compound  symmetry  theory  bulk modulus B<sub>0</sub> [GPa]
orthorhombic Zr<sub>3</sub>CuO  No. 63  r2SCAN  150
Sc3TaN4  Cmmm  r2SCAN  248
cubic Li<sub>2</sub>Fe<sub>3</sub>F<sub>8</sub>  No. 212  r²SCAN+U  48
SrZr5O11  Cmcm  r2SCAN  158
Ca3Hg  Pnma  r2SCAN  25
tetragonal YMnSi  No. 129  r2SCAN  86
orthorhombic YHf<sub>3</sub>Ir<sub>2</sub>  No. 26  r2SCAN  132
rhombohedral InGeTe<sub>3</sub>  No. 148  r²SCAN+rVV10  27
hexagonal Ra<sub>2</sub>CrNbO<sub>6</sub>  No. 194  r²SCAN+U  140
Ge4SiTe6  Cc  r²SCAN+rVV10  18
half-Heusler TiPtSn  F-43m  r2SCAN  151
TbFeSi  P4/nmm  r2SCAN  93